DFT results

tetragonal Y$_2$ScAu$_2$ (space group P4/mbm), Mössbauer signal from 197Au nuclei
functional: r²SCAN
quadrupole splitting (QS) at the Au site: 2.71 mm/s
zz component of the Au electric-field-gradient tensor in its principal axis system: 25.6 ×10²¹ V/m²
Au-site field-gradient asymmetry parameter: 0.00

rhombohedral AuSn$_4$As$_3$ (space group R3m), Mössbauer signal from 197Au nuclei
functional: r²SCAN+rVV10
quadrupole splitting (QS) at the Au site: -2.58 mm/s
zz component of the Au electric-field-gradient tensor in its principal axis system: -24.3 ×10²¹ V/m²
Au-site field-gradient asymmetry parameter: 0.00

tetragonal MnIrAl$_2$ (space group I4/mmm), Mössbauer signal from 193Ir nuclei
functional: r²SCAN
quadrupole splitting (QS) at the Ir site: 2.67 mm/s
zz component of the Ir electric-field-gradient tensor in its principal axis system: 17.3 ×10²¹ V/m²
Ir-site field-gradient asymmetry parameter: 0.00

tetragonal Mg$_{10}$AuBi$_4$ (space group I4/m), Mössbauer signal from 197Au nuclei
functional: r²SCAN+rVV10
quadrupole splitting (QS) at the Au site: 0.07 mm/s
zz component of the Au electric-field-gradient tensor in its principal axis system: 0.64 ×10²¹ V/m²
Au-site field-gradient asymmetry parameter: 0.00

orthorhombic Pd$_8$Au$_2$Se (space group Imm2), Mössbauer signal from 197Au nuclei
functional: r²SCAN
quadrupole splitting (QS) at the Au site: 0.08 mm/s
zz component of the Au electric-field-gradient tensor in its principal axis system: 0.78 ×10²¹ V/m²
Au-site field-gradient asymmetry parameter: 0.33

Ni2AuGe4 (space group R-3m), 197Au Mössbauer spectrum
functional: r²SCAN
quadrupole splitting (QS) at the Au site: -2.62 mm/s
zz component of the Au electric-field-gradient tensor in its principal axis system: -24.7 ×10²¹ V/m²
Au-site field-gradient asymmetry parameter: 0.00

tetragonal Nb$_2$MoIr (space group P4/mmm), Mössbauer signal from 193Ir nuclei
functional: r²SCAN
quadrupole splitting (QS) at the Ir site: 3.13 mm/s
zz component of the Ir electric-field-gradient tensor in its principal axis system: 20.3 ×10²¹ V/m²
Ir-site field-gradient asymmetry parameter: 0.00

tetragonal MnIrPtGa (space group I-4m2), Mössbauer signal from 193Ir nuclei
functional: r²SCAN
quadrupole splitting (QS) at the Ir site: 2.31 mm/s
zz component of the Ir electric-field-gradient tensor in its principal axis system: 15.0 ×10²¹ V/m²
Ir-site field-gradient asymmetry parameter: 0.00

monoclinic La$_3$AuGa$_3$ (space group C2/m), Mössbauer signal from 197Au nuclei
functional: r²SCAN
quadrupole splitting (QS) at the Au site: 3.46 mm/s
zz component of the Au electric-field-gradient tensor in its principal axis system: 32.1 ×10²¹ V/m²
Au-site field-gradient asymmetry parameter: 0.29

monoclinic VFe$_4$Ir (space group C2/m), Mössbauer signal from 193Ir nuclei
functional: r²SCAN
quadrupole splitting (QS) at the Ir site: 0.65 mm/s
zz component of the Ir electric-field-gradient tensor in its principal axis system: 3.80 ×10²¹ V/m²
Ir-site field-gradient asymmetry parameter: 0.83

monoclinic Hf$_2$Pd$_6$Au (space group C2/m), Mössbauer signal from 197Au nuclei
functional: r²SCAN
quadrupole splitting (QS) at the Au site: -2.59 mm/s
zz component of the Au electric-field-gradient tensor in its principal axis system: -24.2 ×10²¹ V/m²
Au-site field-gradient asymmetry parameter: 0.19

Ca2Pd3AuAl4 (space group P-4m2), 197Au Mössbauer spectrum
functional: r²SCAN
quadrupole splitting (QS) at the Au site: 1.65 mm/s
zz component of the Au electric-field-gradient tensor in its principal axis system: 15.5 ×10²¹ V/m²
Au-site field-gradient asymmetry parameter: 0.00

tetragonal V$_2$MoAu (space group P4/nmm), Mössbauer signal from 197Au nuclei
functional: r²SCAN
quadrupole splitting (QS) at the Au site: -1.19 mm/s
zz component of the Au electric-field-gradient tensor in its principal axis system: -11.2 ×10²¹ V/m²
Au-site field-gradient asymmetry parameter: 0.00

tetragonal LaNiIrGa$_2$ (space group P4/nmm), Mössbauer signal from 193Ir nuclei
functional: r²SCAN
quadrupole splitting (QS) at the Ir site: 4.31 mm/s
zz component of the Ir electric-field-gradient tensor in its principal axis system: 27.9 ×10²¹ V/m²
Ir-site field-gradient asymmetry parameter: 0.00

tetragonal Y$_3$PtAu$_2$ (space group P4/mmm), Mössbauer signal from 197Au nuclei
functional: r²SCAN
quadrupole splitting (QS) at the Au site: 0.05 mm/s

monoclinic CsAu(N$_3$)$_4$ (space group C2/c), Mössbauer signal from 197Au nuclei
functional: r²SCAN
quadrupole splitting (QS) at the Au site: 1.77 mm/s
zz component of the Au electric-field-gradient tensor in its principal axis system: 16.6 ×10²¹ V/m²
Au-site field-gradient asymmetry parameter: 0.12

tetragonal Ba$_2$AuAl$_7$ (space group P-4m2), Mössbauer signal from 197Au nuclei
functional: r²SCAN
quadrupole splitting (QS) at the Au site: -1.07 mm/s
zz component of the Au electric-field-gradient tensor in its principal axis system: -10.1 ×10²¹ V/m²
Au-site field-gradient asymmetry parameter: 0.00

monoclinic Ta$_4$Nb$_3$Au$_2$ (space group C2/m), Mössbauer signal from 197Au nuclei
functional: r²SCAN
quadrupole splitting (QS) at the Au site: 1.55 mm/s
zz component of the Au electric-field-gradient tensor in its principal axis system: 14.4 ×10²¹ V/m²
Au-site field-gradient asymmetry parameter: 0.31

tetragonal Zr$_3$Rh$_2$Au (space group P4/mmm), Mössbauer signal from 197Au nuclei
functional: r²SCAN
quadrupole splitting (QS) at the Au site: -0.12 mm/s
zz component of the Au electric-field-gradient tensor in its principal axis system: -1.12 ×10²¹ V/m²
Au-site field-gradient asymmetry parameter: 0.00

monoclinic Fe$_3$Pd$_6$Au (space group P2$_1$/m), Mössbauer signal from 197Au nuclei
functional: r²SCAN
quadrupole splitting (QS) at the Au site: 0.55 mm/s
zz component of the Au electric-field-gradient tensor in its principal axis system: 5.21 ×10²¹ V/m²
Au-site field-gradient asymmetry parameter: 0.03

tetragonal Ti$_4$NiIr (space group P4/mmm), Mössbauer signal from 193Ir nuclei
functional: r²SCAN
quadrupole splitting (QS) at the Ir site: -1.24 mm/s
zz component of the Ir electric-field-gradient tensor in its principal axis system: -8.03 ×10²¹ V/m²
Ir-site field-gradient asymmetry parameter: 0.00

rhombohedral La$_2$Rh$_3$Ir (space group R-3m), Mössbauer signal from 193Ir nuclei
functional: r²SCAN
quadrupole splitting (QS) at the Ir site: -3.78 mm/s
zz component of the Ir electric-field-gradient tensor in its principal axis system: -24.5 ×10²¹ V/m²
Ir-site field-gradient asymmetry parameter: 0.00

orthorhombic Nb$_{12}$IrGa$_3$ (space group Pmmm), Mössbauer signal from 193Ir nuclei
functional: r²SCAN
quadrupole splitting (QS) at the Ir site: 0.16 mm/s
zz component of the Ir electric-field-gradient tensor in its principal axis system: 0.93 ×10²¹ V/m²
Ir-site field-gradient asymmetry parameter: 0.83

tetragonal La$_2$ScAu$_2$ (space group P4/mbm), Mössbauer signal from 197Au nuclei
functional: r²SCAN
quadrupole splitting (QS) at the Au site: 4.09 mm/s
zz component of the Au electric-field-gradient tensor in its principal axis system: 34.2 ×10²¹ V/m²
Au-site field-gradient asymmetry parameter: 0.90